DFT results

| Compound | Space group | System | Functional | Remark | Result |
|---|---|---|---|---|---|
| NiNa₂RbO₂ | I4/mmm, tetragonal | (1 0 0)-oriented surface, t_film = 4.6 Å | GGA-PBEsol | - | surface energy σ 0.38 J/m^2 |
| ZrLaN₂ | R3̄m, rhombohedral | neutral native nitrogen interstitial, 28-atom supercell, elemental reference states | HSE | doubtful: it includes the strain energy of another functional's geometry | E_form 2.10 eV |
| Hf2ScNb5C8 | Cmmm | far pair | HSE | doubtful: it includes the strain energy of another functional's geometry | binding energy E_b of the defect pair (negative for attraction) 0.095 eV |
| AgPS | Pnma | Bi substituting for S, 1 in 8 | BEEF-vdW | doubtful: it includes the strain energy of another functional's geometry | substitution energy 1.61 eV |
| PdSe₆I₂ | P1̄, triclinic | freestanding sheet, 3L | r2SCAN+D3(BJ)-ATM | - | calculated E_g^dir 0.956 eV |
| Ni₄ZrHf₂Ge₂Si₂ | Imm2, orthorhombic | - | r²SCAN | - | average nearest-neighbor distance around Hf (CN = 6) 2.743 angstrom |
| AlGa₇As₇Sb | R3m, rhombohedral | neutral aluminum-on-arsenic antisite (site 3 of 7), 48-atom supercell, elemental reference states | HSE | doubtful: it includes the strain energy of another functional's geometry | E_form 3.91 eV |
| Ca₂S | R3̄m, rhombohedral | neutral calcium vacancy (3-fold site), 24-atom cell, Ca-rich growth conditions | r2SCAN-L | doubtful: it includes the strain energy of another functional's geometry | E_form 1.62 eV |
| AlCu₂Co | - | (112̄0)-oriented slab, ≈8 Å thick, Al → Sn substitution at the outermost Al sites | LDA | - | vacuum work function 4.38 eV |
| Co₅Ir₂ | R3̄m, rhombohedral | - | GGA-PBEsol | - | K_0 258 GPa |
| GaZn₂Sc₃ | P3̄m1, trigonal | (112̄0)-oriented surface, t_film = 9.3 Å | BEEF-vdW | - | electronic density of states near the Fermi level (within about 0.2 eV) 1.086 states/eV per atom |
| Al₈Au₄CaSi | P4mm, tetragonal | - | r²SCAN | - | unit-cell parameter a 4.219 angstrom; unit cell dimension c 14.56 angstrom |